Computed values

HSE06 ΔSCF on r2SCAN geometries run on amorphous InGaZnO4 of low density (5.24 g/cm³), O atom (neighbours Ga at 1.89 Å (which has 4 O), In at 2.03 Å (4 O), Zn at 2.09 Å (4 O); 2.01 Å from the defect) at an O vacancy (charge 0; the missing O was bonded to 1 In, 2 Ga and 1 Zn; nearest metals Zn at 1.7 Å, Ga at 1.8 Å, Ga at 1.9 Å, In at 2.5 Å and Zn at 3.7 Å) (remark: not checked against measurements; a learned potential made the glass) finished: ΔBE(O 1s) relative to the O mean in the defect-free film = -0.32 eV